Simulation summary

crystal  system  method  greatest force pulling the W back [eV/Å]  rise of the W at the greatest force [Å]  angle of its flight from the normal (as the W comes clear) [degrees]  kinetic energy of its lateral motion (as the W comes clear) [eV]  kinetic energy of the slab (as the W comes clear) [eV]  largest displacement in the slab (as the W comes clear) [Å]
initially adsorbate-free W(110) slab with O added at an areal density of 10.6 nm⁻²  recoil ejection of W from the surface, out-of-plane outward kick to W, recoil energy 17.97 eV, surface bonds 10 W-W and 3 W-O, 1.16 Å below the highest atom, 0.85 nm² cell, T 0 K, one MD run  r²SCAN molecular dynamics  6.41  2.89  23  0.31  1.83  1.42